At the PBEsol ΔSCF on r²SCAN+rVV10 geometries level, an O atom (bonded to 2 O) of intact adsorbed O3 on aminated m-HfO2(001) with 3.8 bridging NH2/nm² and 3.8 bridging OH/nm² (0.95 nm⁻² coverage) (remark: its lab check passed, but had no case like this; the surface is metastable, as it has a lower form; at best metastable, as a reacted form is lower; a bond of the surface opens; less sure, as electrons probably drifted into a level that the hole pulls down) shows an O 1s core-level binding energy (CLBE, from the surface's pre-adsorption vacuum level, aligned to one measured peak) of 538.75 eV and an O 1s CLS relative to the substrate component of 3.94 eV.
At the HSE06 ΔSCF on r²SCAN+rVV10 geometries level, an O atom (bonded to H and C; accepting an H bond from O, donating an H bond to O) of intact adsorbed acetylacetone (enol) on hydroxylated α-Al2O3(0001), with 5.1 terminal OH and 5.1 bridging OH per nm² (coverage 0.73 per nm²) (remark: a bond of the surface opens) shows an O 1s core-level binding energy (CLBE, from the surface's pre-adsorption vacuum level, aligned to one measured peak) of 539.47 eV and an O 1s CLS relative to the substrate component of 2.98 eV.
At the PBEsol ΔSCF on r²SCAN+rVV10 geometries level, an O atom (in Cl2HO3Si; bonded to 2 O) of the adsorbed product of the step O-SiHCl2* + O3 → O-SiCl2(OOOH)* (earlier: SiHCl3 binds at O-H and loses Cl as HCl) on α-cristobalite SiO2(101) with 4.9 single silanols per nm² (coverage 0.61 per nm²) (remark: its lab check passed, but had no case like this; the product may have lower forms; less sure, as electrons probably drifted into a level that the hole pulls down) shows an O 1s core-level binding energy (CLBE, from the surface's pre-adsorption vacuum level, aligned to one measured peak) of 541.12 eV and an O 1s CLS relative to the substrate component of 3.18 eV.
According to PBEsol ΔSCF on r²SCAN+rVV10 geometries, a surface O atom (bonded to Ti, and to Ti of the adsorbate; accepting an H bond from O; 0.1 Å below the adsorbate-free surface's top heavy atom; one of 2 alike) beside the adsorbed product of the step O-H* + O-Ti(NEtMe)3* → (O)2Ti(NEtMe)2* + HNEtMe (earlier: Ti(NEtMe)4 binds at O-H and loses NEtMe as HNEtMe) on OH-terminated anatase TiO2(001) (4.7 terminal OH nm⁻²) (0.78 nm⁻² coverage) (remark: its lab check passed, but had no case like this; the real surface's full reconstruction is left out; the product may have lower forms) has an O 1s core-level binding energy (CLBE, from the surface's pre-adsorption vacuum level, aligned to one measured peak) of 535.83 eV and an O 1s CLS relative to the substrate component of 0.15 eV.
According to r²SCAN ΔSCF on r²SCAN+rVV10 geometries, a surface O atom (bonded to 2 H and Zn; donating 2 H bonds to O; 0.6 Å above the adsorbate-free surface's top heavy atom) beside reacted HCOOH (split into OH (on Zn) and CHO (on O and Zn)) on hydroxylated (0001) surface of wurtzite ZnO with 5.6 bridging OH groups per nm² (0.92 nm⁻² coverage) (remark: the slab has an unscreened polarization field; the slab's own field lowers the top's lines by roughly 0.2 eV against the substrate's; other products may be lower) has an O 1s core-level binding energy (CLBE, from the surface's pre-adsorption vacuum level, aligned to one measured peak) of 536.27 eV, an O 1s CLS relative to the substrate component of 3.00 eV and an O 1s CLS in the initial-state approximation, relative to the substrate peak of 1.16 eV.